Simulation summary

InZnNi3MnBaGeAs in P4/nmm was studied in r²SCAN, where its bulk modulus equals 70 GPa.
Within r²SCAN, GaTaZrHf2Si in C2 is found to have a bulk modulus of 151 GPa.